Calculated properties

Calculations on the (0001) surface of HfBe2C2 (space group P-3m1) with r2SCAN yield a surface energy σ of 1.94 J/m². With r2SCAN, we obtain for B3 Be3 F4 Na1 O9 Sr3 (11$\bar{2}$0) (space group R3m) a surface energy σ of 1.45 J/m². With r2SCAN, we obtain for F12 H12 K1 N3 Sn4 ($\bar{1}$11) (space group P1) (remark: perhaps lowered by a distortion) a surface energy σ of 0.14 J/m². Calculations on Ge1 Os2 Si1 (101) (space group P2$_1$) with r2SCAN yield a surface energy σ of 2.05 J/m². With r2SCAN, we obtain for Ag1 F2 H1 (100) (space group I4/mcm) a surface energy σ of 0.31 J/m². Calculations on the (01-15) surface of Ca2AlNbO6 (space group R-3) with r2SCAN yield a surface energy σ of 1.41 J/m². With r2SCAN, we obtain for the (001) surface of LiAl2TaW2N6 (space group Cmc21) (remark: perhaps lowered by a distortion) a surface energy σ of 2.21 J/m². Calculations on Ga1 Gd3 O1 (100) (space group Pm$\bar{3}$m) with r2SCAN yield a surface energy σ of 1.00 J/m². Calculations on Ca1 Hf2 N2 (01$\bar{1}$5) (space group R$\bar{3}$m) with r2SCAN yield a surface energy σ of 1.24 J/m². With r2SCAN, we obtain for Ag1 Al1 O4 Zn2 (101) (space group I$\bar{4}$2m) a surface energy σ of 0.95 J/m². Calculations on S1 V1 (11$\bar{2}$0) (space group P6$_3$/mmc) with r2SCAN yield a surface energy σ of 1.31 J/m². Calculations on Pd5 Sr1 (21$\bar{3}$1) (space group P6/mmm) with r2SCAN yield a surface energy σ of 1.42 J/m². With r2SCAN, we obtain for Ba4 I5 Sb1 (401) (space group C2/m) (remark: may be polar) a surface energy σ of 0.18 J/m². With r2SCAN, we obtain for Li1 Pd3 Rh1 Zn3 (01$\bar{1}$2) (space group R$\bar{3}$m) a surface energy σ of 1.70 J/m². With r2SCAN, we obtain for Pt1 Si1 Zr1 (013) (space group Pnma) a surface energy σ of 2.13 J/m². With r2SCAN, we obtain for Re2 V1 (110) (space group I4/mmm) a surface energy σ of 3.36 J/m².